Relaxed structures from a DFT study of interstitial C near the interface of SiO2 on 4H-SiC(1-100)

They can include metastable forms and reference structures, such as a clean host or a free molecule. Learned potentials proposed many of the starting structures, and made any amorphous part.

A periodic cell (C161H8O138Si224, charge +1, net moment 1 μB), relaxed in HSE06:
531
Lattice="12.3112 10.0772 0 -12.3112 10.0772 0 -0.1149 0.7693 25.09" pbc="T T T"
Si -4.69 5.169 0.192
Si 4.518 5.277 0.225
C -4.563 7.074 0.232
C 7.733 7.056 0.208
C -7.707 7.194 0.162
C 4.579 7.188 0.225
H -9.275 10.029 0.185
H 3.018 10.022 0.19
Si 4.523 15.355 0.181
C 1.491 17.258 0.248
Si 1.471 5.29 0.335
C 1.473 7.18 0.255
Si -4.687 15.223 0.261
Si 1.476 15.368 0.324
C -1.597 17.113 0.321
Si -1.571 5.153 0.357
C -1.581 7.048 0.374
Si -1.579 15.22 0.357
C 6.071 14.646 1.049
Si 3.022 2.782 1.139
C -3.163 4.542 1.135
Si -9.256 7.762 1.141
Si -6.155 7.772 1.076
Si 6.153 7.763 1.095
Si 6.09 12.759 1.142
Si 3.023 12.861 1.135
C -6.249 14.652 1.096
Si -0.024 2.648 1.169
Si -3.13 2.697 1.237
C -0.021 4.536 1.183
C 3.023 4.674 1.208
Si -3.106 7.76 1.221
Si -0.045 7.761 1.202
Si 3.028 7.761 1.172
Si 9.202 7.752 1.194
C -9.272 9.63 1.208
C -0.083 9.639 1.21
C 3.034 9.629 1.216
C 6.162 9.645 1.177
C 9.186 9.648 1.194
C -6.149 9.656 1.179
C -3.125 9.656 1.198
Si -0.021 12.727 1.171
Si -6.223 12.765 1.167
C -3.156 14.619 1.172
C -0.023 14.616 1.174
C 3.031 14.754 1.192
Si -0.046 17.835 1.16
C -0.083 19.713 1.202
Si -3.129 12.772 1.256
C 1.521 2.085 2.036
Si -7.724 10.278 2.037
Si 4.585 10.279 2.037
C -7.769 12.177 2.021
C 1.524 12.167 2.041
C 4.547 12.175 2.011
C -1.574 2.078 2.079
Si -10.817 10.268 2.05
Si -4.652 10.267 2.108
Si -1.593 10.264 2.113
Si 1.49 10.275 2.058
Si 7.661 10.265 2.104
Si 10.719 10.261 2.107
C -4.683 12.163 2.086
C -1.569 12.157 2.087
C 7.628 12.16 2.071
Si -6.205 5.214 2.878
Si -3.135 5.212 2.923
Si 6.103 5.215 2.909
C -6.169 7.114 2.865
C 3.041 7.136 2.945
C 6.142 7.114 2.881
Si -3.13 15.29 2.943
C -3.111 17.186 2.947
C -0.04 17.179 2.926
C 3.05 17.214 2.924
Si -0.036 5.2 2.958
Si 3.036 5.249 2.971
C -3.106 7.107 2.963
C -0.032 7.1 2.955
Si -0.036 15.279 2.951
Si 3.042 15.328 2.954
Si -1.575 2.703 3.84
Si 1.506 2.704 3.822
C -4.672 4.593 3.803
C -1.59 4.59 3.821
C 4.577 4.599 3.823
Si -4.652 7.734 3.821
Si -1.568 7.732 3.849
Si 1.502 7.748 3.842
Si 7.662 7.736 3.823
Si -7.713 7.75 3.791
Si 4.595 7.753 3.801
C -10.817 9.633 3.824
C -7.721 9.639 3.813
C 1.495 9.636 3.832
C 4.59 9.64 3.814
Si -7.747 12.785 3.811
Si -4.663 12.783 3.844
Si -1.571 12.781 3.847
Si 1.509 12.786 3.823
Si 4.567 12.786 3.803
Si 7.646 12.783 3.833
C -4.67 14.671 3.819
C -1.583 14.668 3.829
C 1.506 14.676 3.842
C 4.582 14.676 3.807
Si -1.569 17.81 3.835
Si 1.504 17.823 3.818
C 1.502 4.594 3.851
C -4.647 9.622 3.858
C -1.578 9.62 3.865
C 7.664 9.623 3.855
C 10.731 9.62 3.858
Si -0.035 0.184 4.724
C -0.035 2.08 4.711
Si -9.269 10.259 4.702
Si -6.192 10.263 4.714
Si -3.111 10.259 4.742
Si -0.035 10.263 4.731
Si 3.043 10.263 4.706
Si 6.12 10.265 4.715
Si 9.2 10.26 4.738
C -9.275 12.155 4.703
C -6.204 12.157 4.696
C -3.113 12.156 4.723
C -0.031 12.16 4.716
C 3.04 12.159 4.702
C 6.108 12.157 4.692
C 9.195 12.156 4.717
Si -4.656 5.226 5.588
Si -1.579 5.225 5.6
Si 1.499 5.226 5.624
Si 4.583 5.228 5.595
C -7.717 7.122 5.574
C -4.647 7.117 5.594
C -1.568 7.115 5.617
C 1.506 7.12 5.618
C 4.594 7.124 5.582
C 7.667 7.118 5.595
Si -4.654 15.304 5.598
Si -1.574 15.303 5.604
Si 1.502 15.304 5.617
Si 4.585 15.304 5.585
C -1.568 17.193 5.607
C 1.505 17.198 5.601
Si -0.04 2.707 6.484
C -3.112 4.595 6.482
C -0.049 4.596 6.499
C 3.047 4.596 6.498
Si -6.182 7.745 6.473
Si -3.107 7.743 6.493
Si -0.035 7.743 6.51
Si 3.054 7.743 6.489
Si 6.132 7.747 6.476
C -9.269 9.63 6.477
C -6.183 9.632 6.48
C -3.1 9.632 6.507
C -0.033 9.631 6.502
C 3.044 9.632 6.482
C 6.128 9.633 6.483
C 9.21 9.633 6.504
Si -9.274 12.782 6.472
Si -6.191 12.782 6.462
Si -3.104 12.783 6.495
Si -0.037 12.785 6.488
Si 3.039 12.784 6.473
Si 6.12 12.782 6.46
Si 9.204 12.783 6.491
C -6.194 14.67 6.469
C -3.107 14.673 6.485
C -0.044 14.674 6.5
C 3.049 14.674 6.494
C 6.116 14.669 6.464
Si -3.104 17.822 6.491
Si -0.034 17.82 6.499
Si 3.053 17.818 6.479
C -0.034 19.708 6.495
Si -7.726 10.26 7.349
C -7.728 12.155 7.323
C 4.585 12.156 7.326
C -1.566 2.089 7.392
C 1.492 2.079 7.354
Si -10.808 10.262 7.37
Si -4.643 10.264 7.368
Si -1.561 10.267 7.397
Si 1.505 10.264 7.377
Si 4.585 10.262 7.356
Si 7.669 10.266 7.37
Si 10.749 10.268 7.393
C -4.651 12.158 7.35
C -1.562 12.166 7.396
C 1.495 12.158 7.359
C 7.659 12.158 7.351
C -6.169 7.116 8.24
C 6.145 7.119 8.242
Si -6.189 15.304 8.233
Si 6.12 15.302 8.232
Si -3.105 5.229 8.261
Si -0.053 5.227 8.281
Si 3.052 5.224 8.282
C -3.101 7.122 8.267
C -0.038 7.119 8.29
C 3.061 7.119 8.272
Si -3.101 15.307 8.263
Si -0.049 15.304 8.281
Si 3.052 15.301 8.281
C -3.099 17.2 8.265
C -0.038 17.197 8.282
C 3.059 17.195 8.264
Si 1.486 2.698 9.12
C -4.657 4.596 9.094
C 1.489 4.588 9.143
Si -7.691 7.732 9.134
Si -4.638 7.749 9.145
Si 4.623 7.734 9.139
Si 7.676 7.751 9.145
C -10.809 9.63 9.147
C -7.715 9.616 9.112
C -4.631 9.634 9.136
C 4.596 9.618 9.121
C 7.681 9.636 9.14
Si -7.719 12.783 9.073
Si -4.649 12.787 9.115
Si 1.487 12.776 9.127
Si 4.592 12.783 9.078
Si 7.661 12.787 9.117
C -4.655 14.674 9.091
C 1.488 14.666 9.15
Si 1.513 17.821 9.146
Si -1.561 2.715 9.18
C -1.586 4.606 9.207
C 4.609 4.595 9.162
Si -1.581 7.749 9.182
Si 1.513 7.744 9.153
C -1.552 9.639 9.174
C 1.503 9.63 9.155
C 10.758 9.639 9.17
Si -1.558 12.792 9.182
C -1.582 14.684 9.209
C 4.607 14.672 9.165
Si -1.578 17.828 9.177
C -9.259 12.124 9.902
C -6.203 12.149 9.947
C 3.052 12.125 9.911
Si -9.249 10.228 9.995
Si 3.06 10.229 10.009
Si -6.183 10.266 9.98
Si -3.094 10.276 10.034
Si 6.129 10.268 9.987
Si 9.219 10.278 10.037
C -3.116 12.158 10.009
C 6.109 12.151 9.955
C 9.195 12.16 10.012
C -0.014 2.098 10.098
Si -0.019 10.271 10.082
C -0.014 12.177 10.106
Si -0.019 20.349 10.074
Si -4.662 5.237 10.84
Si -4.659 15.315 10.835
Si 1.487 5.235 10.906
C -7.644 7.114 10.919
C -4.63 7.136 10.926
C 1.522 7.126 10.93
C 4.671 7.116 10.921
C 7.685 7.137 10.927
Si 1.482 15.314 10.916
C 1.52 17.204 10.923
Si 4.653 5.222 10.97
Si -1.593 5.258 11.012
C -1.598 7.152 10.987
Si -1.591 15.337 11.013
Si 4.649 15.299 10.975
C -1.595 17.231 10.982
Si -9.271 12.777 11.598
Si 3.038 12.779 11.607
C 3.04 4.586 11.727
C -6.17 9.68 11.744
Si -6.241 12.755 11.698
Si 6.069 12.758 11.707
C 3.035 14.666 11.738
C -3.189 4.569 11.778
Si 3.116 7.697 11.764
Si -6.135 7.807 11.816
Si -0.028 7.759 11.806
Si 6.181 7.809 11.819
C -9.229 9.57 11.774
C 3.077 9.57 11.796
C -3.087 9.698 11.819
C 6.143 9.682 11.753
C 9.229 9.701 11.826
Si -3.099 12.766 11.777
Si 9.211 12.768 11.781
C -6.099 14.629 11.845
C -3.187 14.645 11.77
Si -0.025 17.843 11.798
Si 3.113 17.774 11.761
Si -0.008 2.752 11.91
C -0.039 4.646 11.909
Si -3.136 7.823 11.857
C -0.009 9.625 11.88
Si -0.011 12.834 11.921
C 6.209 14.631 11.855
C -0.047 14.732 11.931
Si -3.129 17.902 11.854
C -0.008 19.707 11.871
C 1.62 2.055 12.642
Si -7.715 10.281 12.632
Si -4.659 10.338 12.646
Si 4.597 10.284 12.644
C -7.792 12.171 12.578
C -4.704 12.202 12.616
C 4.517 12.174 12.588
C 7.607 12.205 12.626
C -1.572 2.091 12.699
Si -10.727 10.227 12.669
Si 1.575 10.232 12.694
Si 7.656 10.34 12.653
C 1.617 12.136 12.651
C -1.576 12.166 12.7
Si -1.545 10.295 12.764
Si 10.775 10.299 12.771
O -3.611 4.943 13.133
O -3.606 15.017 13.125
O 3.3 6.919 13.21
O 3.28 17.003 13.213
O -0.078 7.089 13.303
O -0.071 17.191 13.302
Si 3.001 5.332 13.426
O -5.927 7.505 13.445
Si 2.988 15.415 13.439
O 6.397 7.508 13.45
O -3.34 7.571 13.487
Si -5.144 14.519 13.499
Si 7.162 14.526 13.518
O -3.324 17.646 13.485
Si 0.096 5.493 13.591
Si 0.081 15.599 13.618
H -1.639 2.482 13.722
H -1.649 12.548 13.727
O 2.127 2.529 13.924
O 2.123 12.615 13.931
O -4.99 12.91 13.858
O 7.321 12.912 13.867
H -7.674 9.828 14.037
H 4.643 9.832 14.049
Si -8.544 12.857 14.111
Si 3.762 12.863 14.121
O 1.578 5.253 14.171
O -10.532 9.724 14.198
O -4.701 9.735 14.161
O 7.624 9.733 14.169
O 1.741 9.769 14.245
O 1.564 15.335 14.186
O 4.01 4.404 14.307
Si -4.654 8.11 14.303
Si 7.675 8.107 14.301
O -1.474 9.822 14.33
O 10.867 9.841 14.348
O 4 14.487 14.321
O -0.887 5.024 14.781
O -5.639 15.195 14.845
O -0.913 15.219 14.837
O -5.644 5.112 14.875
O -8.114 12.175 15.485
O 4.189 12.166 15.492
Si -10.463 9.017 15.642
O 2.831 7.759 15.674
Si 1.78 9.004 15.662
O 2.878 17.835 15.729
O -4.646 7.849 15.898
O 7.706 7.843 15.901
O 0.254 8.519 15.944
Si -1.093 9.435 15.853
Si -1.045 19.51 15.862
O 0.321 18.644 15.958
Si -0.931 4.717 16.364
O 5.1 6.388 16.443
Si -0.935 14.791 16.394
Si -6.164 15.227 16.363
Si 6.169 15.219 16.408
O -7.179 6.386 16.524
O -1.25 13.207 16.458
O -1.31 3.155 16.571
O -2.352 8.778 16.586
O -2.24 18.702 16.566
O -9.942 10.116 16.722
O -0.701 10.731 16.709
Si -8.273 7.517 16.85
Si 4.009 7.511 16.764
O 2.318 10.023 16.826
O 11.518 10.735 16.773
Si -8.067 12.914 16.921
Si 4.246 12.897 16.932
O -6.767 13.849 16.947
O -2.117 5.589 17.009
O 5.552 13.827 16.968
O 3.022 3.872 17.149
O 0.505 4.952 17.116
O -7.626 9.006 17.133
O 4.687 8.983 17.062
O 0.504 15.023 17.143
Si -3.808 8.438 17.187
Si 8.607 8.365 17.163
O 3.027 13.93 17.161
O -4.853 15.38 17.248
O -2.137 15.534 17.172
O -4.809 5.238 17.281
Si -0.555 12.123 17.432
Si -0.566 2.052 17.487
O 0.982 2.451 17.683
Si -8.661 10.146 17.722
Si 3.668 10.092 17.73
O 0.987 12.519 17.697
Si 1.575 3.952 17.836
O 7.981 9.785 17.797
Si 1.579 14.018 17.85
O -4.564 9.702 17.912
O -8.063 11.641 17.929
O 4.245 11.597 17.926
Si -3.426 5.655 17.953
Si -3.499 15.639 18.034
O 3.217 7.081 18.119
O 3.247 17.188 18.21
O -3.628 7.237 18.286
O -3.626 17.274 18.318
O -1.226 12.167 18.89
O -1.161 2.08 18.985
O -3.187 4.59 19.163
O 3.389 9.487 19.226
O -9.117 9.602 19.182
Si 8.327 10.544 19.196
O -3.482 14.502 19.215
O 1.8 4.366 19.383
O 1.82 14.419 19.392
Si 3.114 7.907 19.491
Si -9.002 8.021 19.549
Si -4.36 10.227 19.462
O 8.136 12.134 19.512
O -2.803 9.802 19.637
O 9.732 9.874 19.564
O -4.46 11.881 19.737
O 1.695 7.712 20.159
O -7.543 7.754 20.172
Si -3.567 3.466 20.263
O 6.567 8.585 20.292
Si -3.749 13.289 20.304
O 4.294 7.273 20.422
O -5.383 9.347 20.413
O 2.042 17.707 20.445
O -0.643 18.236 20.418
O -0.888 8.058 20.477
C 7.1 9.659 20.454
Si -1.001 12.196 20.49
Si -0.951 2.16 20.586
Si -1.767 9.391 20.792
Si -1.636 19.464 20.797
Si 1.236 4.343 20.896
Si 1.206 14.402 20.883
O -0.792 10.673 21.014
O -2.381 12.829 21.027
O 0.214 13.128 20.992
O -2.302 2.896 21.092
O 0.308 3.031 21.063
O 0.355 5.697 21.105
Si 0.432 7.316 21.069
Si -6.243 8.098 21.058
O 0.388 15.802 21.078
Si 0.606 17.409 21.1
O -5.387 6.728 21.24
O 11.502 10.729 21.174
Si 5.595 7.436 21.283
O -4.44 4.283 21.377
O 6.559 6.199 21.381
O -4.5 14.08 21.53
O 9.534 8.952 21.867
O 2.482 4.202 21.952
O -2.768 9.116 22.022
O 2.425 14.208 21.962
Si -4.497 5.726 22.159
O -3.283 16.521 22.242
Si -4.58 15.519 22.256
O -3.076 6.523 22.355
O 0.652 7.884 22.549
O -6.832 8.384 22.526
O 5.36 8.164 22.642
O 0.631 17.961 22.603
Si -3.066 17.948 23.029
Si -2.979 7.971 23.108
O -9.377 8.982 23.13
O 2.906 8.989 23.16
Si 2.756 4.529 23.516
Si 2.736 14.582 23.507
Si -7.841 8.946 23.63
O -4.979 5.494 23.702
Si 1.368 8.785 23.661
Si 4.411 8.91 23.717
O -11.557 10.295 23.702
O 0.725 10.29 23.693
O 5.019 10.426 23.721
Si 1.413 18.87 23.664
O 4.103 5.447 23.785
O -7.356 10.509 23.766
O -4.952 15.416 23.82
O 4.083 15.495 23.763
O 1.464 5.429 23.924
O 7.891 8.197 23.897
O 10.487 10.931 23.912
O -4.676 10.997 23.887
O -1.833 10.969 23.917
O 7.654 10.963 23.877
O 1.451 15.493 23.918
H -1.631 5.515 24.034
O -4.345 8.267 23.96
H -1.684 15.56 24.035
O -1.777 18.153 23.989
O -1.679 8.157 24.063
Si -0.334 1.036 24.582
O 2.867 3.278 24.578
Si -0.346 11.117 24.587
Si -6.149 11.204 24.582
Si 6.18 11.171 24.575
Si -3.254 11.298 24.628
Si 9.07 11.283 24.627
O 2.856 13.336 24.579
O -0.103 2.653 24.777
O -0.094 12.731 24.784
O -6.365 12.81 24.775
O 5.948 12.775 24.756
O -3.238 12.917 24.841
O 9.077 12.902 24.826
